crystal; case; method; remark; result
indium zinc oxide (amorphous, 2 In per 1 Zn); "In atom (bonded to 6 O; to 5 O without the defect; 3.87 Å from the defect) at interstitial H (charge -1; as H on metal; nearest metals In at 1.9 Å, In at 1.9 Å, In at 2.5 Å, In at 3.1 Å and In at 3.4 Å)"; HSE06 on r2SCAN geometries; "such values missed their lab check, which had only other elements; a learned potential made the glass; the structure isn't a minimum in HSE06; usually not the lowest form at this charge; includes a lasting rearrangement of the glass"; nuclear quadrupole interaction constant C_Q(¹¹⁵In) 245 MHz
indium zinc oxide (amorphous, 5 In per 1 Zn); "In atom (bonded to 6 O; 3.86 Å from the defect) at an O vacancy holding two H (charge +2; as one H on metal and a hydroxyl; the missing O was bonded to 3 In; nearest metals In at 2.0 Å, In at 2.3 Å, In at 2.7 Å, Zn at 2.8 Å and In at 3.5 Å)"; r2SCAN; "such values missed their lab check, which had only other elements; a learned potential made the glass; the sign means little, as η is near 1"; "nuclear quadrupole interaction constant C_Q(¹¹⁵In) 170 MHz; EFG tensor asymmetry 0.91"